Task: estimate the r²SCAN result for the point defect Cd_Ag in monoclinic Ag2 S1 Se2 Sn1 [Cm] (1 in 12).
Answer: lattice parameter a 7.348 Å, b-axis lattice constant 12.59 Å, cell length c 6.960 Å, average distance from the dopant site to its 4 nearest neighbors 2.649 Å and ΔV_atom/V_atom 0.842 %

Task: estimate the r²SCAN result for RhCoP [P4/nmm].
Answer: average volume per atom 11.8 Å³/atom

Q: What does r2SCAN+D3(BJ)-ATM give for rhombohedral F6 Fr1 Ru1 [R-3m]?
A: The maximum spin magnetic moment on a single atom is 1.839 Bohr magnetons.

Task: estimate the HSE06 result for Sr2PdNiAs4 [Pm].
Answer: near-Fermi-level density of states (DOS, window half-width ≈ 0.4 eV) 0.282 states/eV per atom